Simulation summary

r2SCAN run on CoAu₇Bi₆Sb₁₀ [R3̄, #148] finished: bulk modulus K = 78 GPa
r2SCAN run on GdScTeO₆ [P321, #150] finished: bulk modulus K = 139 GPa
r²SCAN+U run on LiFeSb₂O₇ [C222₁, #20] finished: bulk modulus K = 193 GPa
r2SCAN run on AgOsO₃ [F4̄3m, #216] finished: bulk modulus K = 154 GPa
r2SCAN run on Ac₄GeSe₃ [I4/mmm, #139] finished: bulk modulus K = 62 GPa
r²SCAN+rVV10 run on MgNi₈Zn₁₁Ge₄ [Imm2, #44] finished: bulk modulus K = 141 GPa
r²SCAN+rVV10 run on Rb₂NaLiCa₄I₁₂ [C2/m, #12] finished: bulk modulus K = 14 GPa
r2SCAN run on Ti4NiAg4 [I4/mmm] finished: bulk modulus K = 120 GPa